DFT results

With PBEsol, we obtain for Mg$_{2}$CdZnS$_{4}$ (space group No. 166) a lattice constant a of 3.679 Å and a lattice constant c of 36.06 Å.
Calculations on a thin film exposing the (110) face of ordered Mg$_{0.5}$Zn$_{0.5}$O (thickness ≈ 8 Å, indexed as {100} in the underlying cubic cell) with PBEsol yield a lattice constant a of 4.237 Å, a lattice constant b of 4.245 Å, a mean distance to the nearest neighbour of 2.109 Å and a height between the outermost atoms of 6.476 Å.
With PBEsol, we obtain for CdGa$_{2}$SnO$_{6}$ (space group No. 164) a lattice constant a of 3.228 Å and a lattice constant c of 13.54 Å.
With PBEsol, we obtain for an indium-for-zinc substitution in Zn$_{4}$SnSiO$_{8}$ (space group No. 82) (on 1 of 8 sublattice sites) a lattice constant a of 7.247 Å, a lattice constant c of 6.681 Å, a mean distance from the doped site to its 4 nearest neighbours of 2.124 Å and a change in volume per atom of 1.600 %.
As measured, NiTe (P63/mmc) has a = 3.97, c = 5.36 Å (NiAs type) and a density of 8.08 g/cm³ (NiAs type, powder, pycnometry). With PBEsol, we obtain for NiAs-type NiTe (space group No. 194) a lattice constant a of 3.972 Å, a lattice constant c of 5.180 Å, a density of 8.741 g/cm³, a mean distance to the nearest neighbour of 2.612 Å and a shortest distance between two atoms of 2.590 Å.
Calculations on a carbon-for-nitrogen substitution in Ca$_{2}$InN (space group No. 63) (12.5% C substitution) with PBE yield a lattice constant a of 3.538 Å, a lattice constant b of 20.41 Å, a lattice constant c of 5.026 Å, a mean distance from the doped site to its 6 nearest neighbours of 2.523 Å and a change in volume per atom of 1.027 %.
With PBE, we obtain for MgCd2O3 (space group P-3m1) a lattice constant a of 3.242 Å and a lattice constant c of 8.112 Å.
With PBE+D3(BJ), we obtain for SnGeBi$_{4}$Te$_{8}$ (space group No. 8) a lattice constant a of 27.67 Å, a lattice constant b of 4.361 Å, a lattice constant c of 7.565 Å, a density of 7.484 g/cm³, a mean distance to the nearest neighbour of 3.031 Å and a β of the conventional cell of 95.30 °.